| Formula | Case | Method | Remark | ΔE_ads for the molecularly adsorbed state (negative = stable) [eV] |
|---|---|---|---|---|
| hydroxylated monoclinic HfO2(-111), with 2.3 terminal OH and 2.3 bridging OH per nm² | MoCl5 adsorbed on a full inhibitor layer of (dimethylamino)trimethylsilane (bound by SiMe3(NMe2) + H* → SiC3H9* + C2H7N; 3.1 per nm²), 1.31 nm² cell | optB88-vdW//r²SCAN+rVV10 | not checked against measurements | -0.56 |